Simulation summary

DFT-r2SCAN run on ZrSi (space group Cmcm, #63), Zr_Si–V_Si defect complex (remark: not checked against measurements) finished: binding energy of the complex (Si vacancy and Zr on Si's site, > 0 is attractive) = 1.71 eV
DFT-PBEsol run on Os2Al3 (space group I4/mmm, #139), Al_Os–V_Os defect complex (remark: not checked against measurements; uses lower magnetic states in which it wasn't relaxed) finished: binding energy of the complex (Os vacancy and Al on Os's site, > 0 is attractive) = 0.30 eV
RPBE run on Al6Re (space group Cmcm, #63), Re_Al–V_Al defect complex (remark: not checked against measurements) finished: binding energy of the complex (Al vacancy and Re on Al's site, > 0 is attractive) = -0.01 eV
DFT-PBEsol run on Zr2Si (space group I4/mcm, #140), Zr_Si–V_Si defect complex (remark: not checked against measurements) finished: binding energy of the complex (Si vacancy and Zr on Si's site, > 0 is attractive) = 0.57 eV
r²SCAN+rVV10 run on vacancy of N beside a vacancy of N in free-standing monolayer h-BN (remark: depends on the cell's size; not checked against measurements) finished: binding energy of the complex (neutral defects, > 0 is attractive) = 3.28 eV
DFT-HSE06 run on vanadium on Mo's site beside an adatom of H in free-standing monolayer 2H-MoS2 (remark: not checked against measurements) finished: binding energy of the complex (neutral defects, > 0 is attractive) = 1.65 eV